Simulation summary

## SiCl4 on Rh(100)
rev-vdW-DF2 results
minimum adsorbate–surface Cl–Rh distance: 2.63 Å
longest Cl-Si bond length in the adsorbate: 2.06 Å